First-principles data

Within HSE12s, Sr4Pt2Cu6PbAs7 [C2] (two dopants in close proximity) is found to have a DOS within ~0.4 eV of E_F of 0.322 states/eV per atom. Within hybrid DFT (HSE06), the (10-10) WCr2 surface [P63/mmc] (film 4.1 angstroms in thickness) (remark: doubtful: it includes the strain energy of another functional's geometry) is found to have a γ_surf of 3.6 J/m². Within DFT (PBEsol), the (110) RuIr3 surface [P4/mmm] (film 9.5 angstroms in thickness) is found to have a γ_surf of 3.4 J/m². Within DFT (LDA), a C substitutional on N in Zr2InN [P21/m] (site fraction 1/8) is found to have a DOS within ~0.4 eV of E_F of 0.516 states/eV per atom. Experimentally, GaAs0.5Sb0.5 (alloy, F-43m) has a band gap of 0.81 eV. Within r2SCAN0, ordered GaAs0.5Sb0.5 [P1] is found to have a calculated largest spacing between adjacent energy levels near the Fermi level of 1.754 eV and a calculated E_gap (HOMO-LUMO) of 1.754 eV. Within DFT (LDA), ordered GaTe0.5S0.5 [P-3m1] is found to have a hole conductivity effective mass (directional harmonic mean) of 0.223 mₑ. ScIn2S4 [C2/m] was studied in r2SCAN+D3(BJ), where its lattice parameter a equals 6.702 Å, its b-axis lattice constant equals 3.876 Å, its lattice constant c equals 13.15 Å, its ρ equals 3.980 g/cc, its mean nearest-neighbour distance equals 2.509 Å and its average distance between S and its 3 nearest neighbours equals 2.540 Å. Within MS-B86bl, a neutral Mg vacancy (9-fold site) in Mg4La3Sc [P4/mmm] (32-atom cell) is found to have a DOS within ~0.4 eV of E_F of 1.099 states/eV per atom. A Sr substitutional on Y in YAg2Si2 [I4/mmm] (site fraction 1/5) was studied in MS1, where its DOS within ~0.4 eV of E_F equals 0.226 states/eV per atom. La2YMn4Sn4 [Immm] was studied in DFT (r2SCAN) (remark: not the ground state), where its average distance between Y and its 6 nearest neighbours equals 3.224 Å. Ge substituting for C (next to 6 V) in NbVC [P3m1] (1 in 12) was studied in DFT (r2SCAN), where its lattice parameter a equals 3.065 Å, its lattice constant c equals 14.26 Å, its mean dopant–neighbour distance over the 6 closest atoms equals 2.293 Å and its relative change in mean atomic volume equals 2.945 %. Within MACE-MPA-0 (machine-learned potential), ZrTa2WC4 [R3m] is found to have an atomic volume of 11 Å3/atom. Within rev-vdW-DF2, a two-dimensional structure of SnGeS2Se2 [P21/m] (1 monolayer) (remark: doubtful) is found to have a CBM effective mass of 0.35 mₑ. Within DFT (PBEsol), a (11-20) film of MgTi3O6 (about 8 Å thick (on the ordered crystal's own axes), with C for the outermost O) is found to have a conduction band minimum below the vacuum level of 4.7 eV. Within DFT (PBEsol), La2IrPd [Fm-3m] is found to have a formation energy per atom of -0.6 eV per atom. Sn2Ge6Se6TeS [Imm2] was studied in DFT (r2SCAN), where its hole conductivity effective mass (directional harmonic mean) equals 0.259 mₑ.